First-principles data

crystal, case, theory, remark, harmonic frequency [cm⁻¹]
"Si(100)-(2×1), with one H on each dimer atom", "band of the rock of CH3 bonded to C (mixed with the rock of CH2 bonded to C and N; the highest in wavenumber of 4 such; one mode per cell) at the reacting site after the step Si-H* + Hf(NEtMe)4 → Si-Hf(NEtMe)3* + HNEtMe, 1.2 nm² cell", rev-vdW-DF2, the product may have lower forms, 1190